DFT results

[r²SCAN] orthorhombic Ir3Sc2Si4 (Cmce, no. 64): states at Fermi level with spin-orbit coupling = 0.40 per eV per atom, cohesive energy with spin-orbit coupling = 6.06 eV/atom
[r²SCAN] TaIr2Zn (I4/mmm): mean interband ε2 from 800 to 2500 nm = 7.6
[r2SCAN+rVV10] Hg3SeS2 (Cmc21): field gradient Vzz (Se) = -0.86 ×10²¹ V/m², field gradient's asymmetry (Se) = 0.88, field gradient Vzz (S) = -0.35 ×10²¹ V/m², field gradient's asymmetry (S) = 0.96, quadrupole coupling size (S) = 0.588 MHz, highest NQR line (S) = 0.336 MHz
[r²SCAN] orthorhombic Al5Ni3Y2 (Cmc2_1, no. 36): interband ε2 (0.5 eV) = 84, interband ε2 (0.75 eV) = 50, interband ε2 (1 eV) = 38, interband ε2 (1.25 eV) = 26, interband ε2 (1.5 eV) = 20, interband ε2 (2 eV) = 19
[r²SCAN] NpPtPH (P3m1): interband ε2 (3 eV) = 12, interband ε2 (5 eV) = 8.4
[r²SCAN] tetragonal Ge2Pd7Y3 (I4/mmm, no. 139): mean interband ε2 from 800 to 2500 nm = 25
[r2SCAN+rVV10] monoclinic Co5PtTe12 (C2/m, no. 12): states at Fermi level with spin-orbit coupling = 0.44 per eV per atom
[r²SCAN] ZrCoB4 (Pbam): bulk modulus = 263 GPa
[HSE] triclinic C24H20CdN10O6 (P-1, no. 2): calculated least direct gap = 2.88 eV, calculated band gap with spin-orbit coupling = 2.84 eV
[r2SCAN+rVV10] rhombohedral La8P3STe3 (R-3m, no. 166): states at the Fermi level = 0.48 per eV per atom
[r2SCAN+rVV10] dimorphite (tetraarsenic trisulfide) (Pnma, no. 62): mean Bader charge (As) = 0.44 e, mean Bader charge (S) = -0.59 e
[r2SCAN+rVV10] orthorhombic CsLa2LiS4 (Cmcm, no. 63): electron mass (along a) = 0.42 m_e, electron mass (along b) = 0.97 m_e, electron mass (along c) = 1.9 m_e